r²SCAN predicts that HfAl4C4 (No. 164) has a magnetic moment per atom of 0.00 μB/atom.

r2SCAN+rVV10 predicts that TlAuS (No. 62) has a magnetic moment per atom of 0.00 μB/atom.

r2SCAN+rVV10 gives NbCo2Pt (No. 119) a magnetic moment per atom of 0.56 μB/atom.

r2SCAN+U gives RbNa2FeF6 (No. 225) a magnetic moment per atom of 0.00 μB/atom.

r2SCAN+U predicts that KYVO4 (No. 129) has a magnetic moment per atom of 0.00 μB/atom.

r2SCAN+U predicts that AcCrO3 (No. 221) has a magnetic moment per atom of 0.00 μB/atom.

r2SCAN+U gives AgMn(CO3)2 (No. 2) a magnetic moment per atom of 0.00 μB/atom.

r2SCAN+rVV10 gives Ba2SnTe3 (No. 44) a magnetic moment per atom of 0.00 μB/atom.

r2SCAN+U predicts that LiNi2MnO4 (No. 13) has a magnetic moment per atom of 0.00 μB/atom.

r2SCAN+U gives Ba3MnRu2O9 (No. 164) a magnetic moment per atom of 0.73 μB/atom.

r²SCAN gives W9In (No. 123) a magnetic moment per atom of 0.00 μB/atom.

PBE gives CrMoF6 (No. 148) a magnetic moment per atom of 0.00 μB/atom.

r²SCAN predicts that K3CrTe3 (P63/mcm) (remark: the magnetic order is undecided) has a magnetic moment per atom of 0.43 μB/atom.

r²SCAN predicts that Rb2MgF4 (No. 227) has a magnetic moment per atom of 0.00 μB/atom.

r²SCAN gives Si3As4S12 (No. 215) a magnetic moment per atom of 0.00 μB/atom.

PBE predicts that La2Co2As (R-3m) has a magnetic moment per atom of 0.00 μB/atom.